## HfRuCoGa (space group F-43m)
PBEsol results
lowest optical phonon frequency at Γ (imaginary shown as negative): 182.2 cm^-1

## bcc rubidium
PBEsol results
electronic density of states near the Fermi level (within about 0.2 eV): 0.891 states/eV per atom
mean Fermi velocity ⟨vF⟩: 7.336 10⁵ m/s
Hill shear modulus: 0.94 GPa
aggregate Young's modulus Y (VRH): 2.57 GPa
elastic constant C11: 3.36 GPa
elastic constant C12: 2.82 GPa
measured: shear modulus = 0.91 GPa (bcc, 298 K, annealed), Young's modulus = 2.35 GPa (bcc, 300 K, annealed), C11 = 2.96 GPa (single crystal, 298 K), C12 = 2.5 GPa (cubic, single crystal, 170 K)